Simulation summary

[SOGGA11] tetragonal ordered Sr₀.₈Ca₀.₂S (space group I4/mmm, #139): volume = 28 Å³/atom
[SevenNet-0 (machine-learned potential)] rhombohedral Nb₂PdC (space group R3̄m, #166) (remark: without LO-TO splitting): highest zone-center phonon frequency = 589 cm-1